Computed values

formula & symmetry & case & theory & remark & E$_{vac}$ − E$_{CBM}$ [eV] \\
\hline
BaSbO$_2$Cl & Cmcm, No. 63 & (100)-oriented surface, 11.6 Å thick layer & LDA & - & 3.46 \\
NiGeO$_3$ & R$\bar{3}$, No. 148 & (0001)-oriented surface, 18.2 Å thick layer & HISS & - & 1.58 \\
NiSn$_2$F$_6$ & P$\bar{3}$, No. 147 & (10$\bar{1}$0)-oriented surface, 20.3 Å thick layer & r2SCAN & - & 3.77 \\
HgCu$_2$GeS$_2$Te$_2$ & Fmm2, No. 42 & (110)-oriented surface, 5.8 Å thick layer & LDA & - & 5.21 \\
CaFAt & - & Ca-site Lu (LuCa) in a sheet, sublattice concentration 1/8 & HSE06 & doubtful & 2.28 \\
CdK$_2$GeSe$_4$ & - & thin (100)-oriented layer, ~8 Å thick, indexed on the ordered crystal's axes & PBEsol+D3(BJ) & - & 3.78 \\
SnPb$_2$S$_3$ & Pmmn, No. 59 & (100)-oriented surface, 12.4 Å thick layer & r2SCAN & - & 3.36 \\
Si$_4$CGe$_3$ & I$\bar{4}$2m, No. 121 & (100)-oriented surface, 13.1 Å thick layer & HSE06 & - & 4.60 \\
UO$_2$F$_2$ & R$\bar{3}$m, No. 166 & freestanding sheet, thickness of 3 layers & HISS+SOC & - & 5.05 \\
Sc2PAs & R-3m & (11-20) surface, 7.5 Å film & HISS & doubtful & 4.11 \\
CdCN2 & R-3m & (10-10) surface, 6.1 Å film & r²SCAN+D3(BJ) & - & 4.59 \\
GaInSeTe & P6$_3$mc, No. 186 & freestanding sheet, thickness of 3 layers & rVV10 & doubtful & 5.25 \\
KLaS2 & R-3m & (11-20) surface, 10.6 Å film & HSE06 & - & 1.81 \\
SnPb$_2$MgSe$_4$ & C2/m, No. 12 & (010)-oriented surface, 10.4 Å thick layer & r²SCAN+rVV10 & - & 4.12 \\
HgTl$_2$Se$_2$ & Pbam, No. 55 & (010)-oriented surface, 5.7 Å thick layer & HISS & - & 3.55 \\
SnSrS$_2$ & Pmn2$_1$, No. 31 & (100)-oriented surface, 10.4 Å thick layer & PBEsol & - & 3.30 \\
TeSe$_2$ & C2, No. 5 & freestanding sheet, thickness of 3 layers & rVV10 & - & 4.34 \\
Co2TeO3Cl2 & - & Se substituting for O (site 2 of 2) in a sheet, 1 in 12 & r2SCAN & doubtful & 5.76 \\
Cd3ZnS2Te2 & P3m1 & (11-20) surface, 4.3 Å film & PBEsol+D3(BJ) & - & 3.29 \\
In2PSb & I-42d & (110) surface, 8.8 Å film & r²SCAN+D3(BJ) & - & 3.77 \\
SnZrHfSe$_6$ & R3, No. 146 & freestanding sheet, thickness 1 layer & r²SCAN+rVV10 & - & 5.70 \\
SnCaSr & - & thin (110)-oriented layer, thickness ~11 Å, Pb replacing the outermost Ca atoms & HSE06 & - & 3.48 \\
LuFrS$_2$ & R$\bar{3}$m, No. 166 & (11$\bar{2}$0)-oriented surface, 4.0 Å thick layer & HSE06 & - & 1.82 \\
ordered InSe$_{0.5}$S$_{0.5}$ & Pmn2$_1$, No. 31 & (110)-oriented surface, 7.6 Å thick layer & HSE06 & - & 4.57 \\
TiP2S6 & R3 & sheet, 1 layer & r²SCAN+D3(BJ) & - & 5.05 \\
Pt$_3$Zr$_2$Se$_{10}$ & C2/m, No. 12 & freestanding sheet, thickness of 2 layers & r²SCAN+rVV10 & - & 4.80 \\
GaB$_2$P$_3$ & Imm2, No. 44 & (100)-oriented surface, 8.4 Å thick layer & PBEsol & - & 4.88 \\
Sc2Te3 & R-3c & (0001) surface, 13.2 Å film & optPBE-vdW & - & 5.10 \\
GeBiTe$_3$ & P$\bar{3}$1m, No. 162 & freestanding sheet, thickness of 4 layers & rMS-RPBEl & - & 4.25 \\
ordered SnTe$_{0.25}$S$_{1.75}$ & - & neutral Sn monovacancy (VSn) (next to 6 S) in a sheet, 36-atom supercell & SCAN+rVV10 & doubtful & 5.47 \\
ordered Mg$_{0.5}$Cd$_{0.5}$S & Pmc2$_1$, No. 26 & (010)-oriented surface, 7.0 Å thick layer & PBEsol & - & 4.05 \\
MnTlAsI$_6$ & P312, No. 149 & (11$\bar{2}$0)-oriented surface, 14.6 Å thick layer & HSE06 & - & 3.97 \\